Computed values

| crystal | symmetry | case | method | remark | theoretical band gap [eV] | experiment |
|---|---|---|---|---|---|---|
| VS2 | - | sheet, on the lattice of NbS2 | BLYP | doubtful: so small a gap may close between the k-points | 0.03 | - |
| Ga4SbAs3 | P-43m | +3% uniaxial strain along [110], other dimensions held | DFT-PBEsol | - | 0.00 | GaAs0.75Sb0.25 (alloy, F-43m): band gap = 1.08 eV (film, 300 K, photoemission) |